First-principles data

niobium phosphide NbP (I4₁md), (110)-oriented surface, slab thickness = 8.2 Å / DFT-PBEsol / E_vac − E_F 4.0 eV
CrPAs(100) (C2/m), slab thickness = 10.9 Å / DFT-PBE (remark: doubtful) / E_vac − E_F 4.5 eV